DFT results

CuAgBr2 in R3m, (11-20) surface, 4.1 Å film by DFT-PBEsol => ionization potential 5.01 eV
LaSc in P4/mmm by MACE-MPA-0 (machine-learned potential) (remark: doubtful: the cell and its end members may not have kept one structure) => energy of mixing from La and Sc in the Fm-3m structure 30.46 meV/atom
PdZn in R-3m, no. 166, neutral Zn-on-Pd antisite (Zn_{Pd}), 32-atom cell, Pd-rich growth conditions by PET-OMAD-S (machine-learned potential) => defect formation energy 1.43 eV
Ir3Co3Al2 in P-6m2, no. 187 by MACE-MPA-0 (machine-learned potential) => elastic constant C44 61.43 GPa